DFT results

Task: estimate the r2SCAN result for Ag2ZnO2 in Ibam.
Answer: formation energy -0.63 eV/atom

Q: What does PBEsol give for GaAl7N4Sb4 in R3m?
A: The formation energy is -0.50 eV/atom.